Computed values

* ZnFeAlO4 (Imma): r2SCAN+U mean on-site interatomic force constant (IFC) for Zn 173 N/m, mean on-site interatomic force constant (IFC) for Fe 287 N/m, mean on-site interatomic force constant (IFC) for Al 291 N/m, mean on-site interatomic force constant (IFC) for O 237 N/m
* Li2SrSiO4 (P3121): r2SCAN mean on-site interatomic force constant (IFC) for Li 83 N/m, mean on-site interatomic force constant (IFC) for Sr 134 N/m, mean on-site interatomic force constant (IFC) for Si 729 N/m, mean on-site interatomic force constant (IFC) for O 263 N/m
* Ni5(SeO3)4Br2 (P-1): r2SCAN+U mean on-site interatomic force constant (IFC) for Ni 168 N/m, mean on-site interatomic force constant (IFC) for Se 541 N/m, mean on-site interatomic force constant (IFC) for Br 49 N/m, mean on-site interatomic force constant (IFC) for O 248 N/m
* CaZnOS (Pnma): r2SCAN mean on-site interatomic force constant (IFC) for Ca 112 N/m, mean on-site interatomic force constant (IFC) for Zn 147 N/m, mean on-site interatomic force constant (IFC) for O 177 N/m, mean on-site interatomic force constant (IFC) for S 112 N/m